Substitutional barium on the molybdenum site (BaMo) in 3R-MoS2 was studied in HSE, where its d_min(Ba–S), q = 0 equals 2.70 Å, its displacement of Ba from the lattice site in charge state 0 equals 1.16 Å, its d_min(Ba–S), q = -1 equals 2.70 Å, its displacement of Ba from the lattice site in charge state -1 equals 1.03 Å, its d_min(Ba–S), q = -2 equals 2.71 Å and its displacement of Ba from the lattice site in charge state -2 equals 0.88 Å.